Computed values

hybrid DFT (HSE06) gives K4CdAs2 in R-3m, #166 a theoretical least direct gap of 1.33 eV.
HSE06+D3 predicts that BeAl2As2I2 in P-421m has a theoretical least direct gap of 2.69 eV and a density of 4.35 g/cm³.
hybrid DFT (HSE06) predicts that BeCN2 in Pbcm, #57 has a theoretical least direct gap of 2.56 eV.
hybrid DFT (HSE06) predicts that AuAlS2 in I-42d, #122 has a theoretical least direct gap of 1.91 eV.
DFT (r2SCAN) predicts that Ba3LaRhO6 in R-3c, #167 has a theoretical least direct gap of 2.27 eV.
hybrid DFT (HSE06) predicts that NbSe2Cl2 in P-1, #2 has a theoretical least direct gap of 1.93 eV.
DFT-LDA predicts that Ba3AlSnF5 in R3m, #160 has a theoretical least direct gap of 1.09 eV.
hybrid DFT (HSE06) gives YInF6 in P21/m a theoretical least direct gap of 7.19 eV.
hybrid DFT (HSE06) predicts that ThTeF2 in P2_1/m, #11 has a theoretical least direct gap of 2.43 eV.
hybrid DFT (HSE06) gives TlCuSiTe4 in I-4, #82 a theoretical least direct gap of 0.79 eV.
hybrid DFT (HSE06) predicts that BaBi2O6 in P-31m has a theoretical least direct gap of 2.67 eV. Experiment gives it an optical gap of 2.6 eV (diffuse reflectance).
DFT (r2SCAN) gives Na3WO4Br in P4/nmm, #129 a theoretical least direct gap of 5.20 eV.
DFT (r2SCAN) predicts that TbNiBi in F-43m (remark: 4f levels left out) has a theoretical least direct gap of 0.90 eV.
hybrid DFT (HSE06) predicts that NaBaBi in P-62m has a theoretical least direct gap of 0.90 eV.
hybrid DFT (HSE06) predicts that cesium hydroxide (CsOH) in Pnma, #62 has a theoretical least direct gap of 4.95 eV.
DFT (r2SCAN) predicts that double perovskite tricalcium tungstate has a theoretical least direct gap of 3.86 eV.